DFT results

Task: estimate the r2SCAN meta-GGA result for the D03 V3Al(110) surface (slab thickness = 6.4 Å).
Answer: work function φ 4.62 eV